DFT results

We ran r²SCAN on Sc4Ga3Sn in #44 and found that its volume is 20.9 Å³/atom.
When Nb6Mo5Pt in Immm is calculated with r²SCAN, the electrons per atom (filled shells, Nb 4d) is 4.1, the band centre from the Fermi level (filled shells, Nb 4d) is -2.40 eV, the electrons per atom (filled shells, Mo 4d) is 5.3, the band centre from the Fermi level (filled shells, Mo 4d) is -2.17 eV, the electrons per atom (filled shells, Pt 5d) is 8.7 and the band centre from the Fermi level (filled shells, Pt 5d) is -4.49 eV.
We ran r²SCAN on PtSe2 in Cmcm and found that its interband ε2 (3 eV) is 13 and its interband ε2 (5 eV) is 7.0.
We ran r²SCAN on La2Pd3GaSn4 in #115 and found that its mean Bader charge (La) is 1.56 e, its mean Bader charge (Pd) is -0.98 e, its mean Bader charge (Ga) is -0.15 e and its mean Bader charge (Sn) is -0.01 e.
We ran r2SCAN+rVV10 on Rb2SbCl3F2 in P-1 and found that its electrons per atom (filled shells, Rb 4p) is 6.0, its band centre from the valence band top (filled shells, Rb 4p) is -9.62 eV, its electrons per atom (filled shells, Sb 5s) is 1.8, its band centre from the valence band top (filled shells, Sb 5s) is -6.86 eV, its electrons per atom (filled shells, Sb 5p) is 1.4 and its band centre from the valence band top (filled shells, Sb 5p) is -4.59 eV.
We ran r²SCAN on PbPuF6 in #166 and found that its nearest neighbours (Pu–F) is 2.16 Å and its nearest neighbours (Pb–F) is 2.44 Å.
When CsRbTcF6 in P-31c is calculated with r²SCAN, the volume is 22.0 Å³/atom.
We ran r2SCAN+rVV10 on SiS2 in P21/c and found that its electron mass within layers is 0.62 m_e, its electron density of states mass is 1.3 m_e, its effective density of conduction states at 300 K is 3.5e+19 per cm³, its distance to the next conduction band is 0.09 eV, its hole mass is 7.2 m_e and its hole mass within layers is 6.2 m_e.
When LaAcNi2Sb2 in #164 is calculated with r²SCAN, the reflectance (450 nm) is 34 %, the reflectance (550 nm) is 41 %, the reflectance (633 nm) is 45 % and the reflectance (650 nm) is 46 %.
When FrCoS2 in #71 is calculated with r2SCAN+rVV10, the states at the Fermi level per eV per atom of its element (Co 3d) is 0.70 and the states at the Fermi level per eV per atom of its element (S 3p) is 0.16.
When Ag4Bi3GeTe8 in R-3m is calculated with r2SCAN+rVV10, the formation energy is -0.14 eV/atom.
When PbSe3 in #11 is calculated with r2SCAN+rVV10, the electron mass (along b) is 0.20 m_e, the electron mass (at 8° from the normal to the ab plane) is 0.21 m_e and the electron mass (at 8° from a) is 0.99 m_e.
When La3Ga2Ge3 in Cmcm is calculated with r²SCAN, the plasma frequency is 2.87 eV, the rms Fermi velocity is 5.00 ×10⁵ m/s, the resistivity times mean free path is 30.6 ×10⁻¹⁶ Ω m², the lowest plasma frequency is 2.59 eV, the highest plasma frequency is 3.27 eV and the resistivity times mean free path along best axis is 24.0 ×10⁻¹⁶ Ω m².
We ran r²SCAN on BaCN2 in R-3c and found that its hole mass (in the ab plane) is 3.7 m_e and its hole mass (along c) is 1.4 m_e.
We ran r²SCAN on ZrCuAgZn in #216 and found that its nearest neighbours (Cu–Zn) is 2.76 Å, its nearest neighbours (Zr–Ag) is 2.76 Å and its nearest neighbours (Zr–Cu) is 2.76 Å.
When MgHf2Al3 in P63/mmc is calculated with r²SCAN, the reflectance (450 nm) is 54 %, the reflectance (550 nm) is 56 %, the reflectance (633 nm) is 57 % and the reflectance (650 nm) is 57 %.